DFT results

| compound | system | method | mean bond length from Zr to the ligand's alcohol O [Å] | average Zr–O bond distance for coordinated carboxy groups [Å] | mean Zr–O(hydroxo) distance [Å] | mean zirconium–oxygen distance for inner-sphere water ligands [Å] | H-bond count with outer waters (solute as donor) | count of accepted hydrogen bonds from outer-sphere water |
|---|---|---|---|---|---|---|---|---|
| [Zr(C3H4O3)(OH)2(H2O)3]⁰(aq) | pentagonal bipyramidal, singlet, ligand bound by 1 alcohol O and 1 carboxyl O; ligand, in any protonation state: L-lactate | B3LYP-D4/C-PCM with 12 explicit outer waters | 2.063 | 2.186 | 2.072 | 2.319 | 7 | 7 |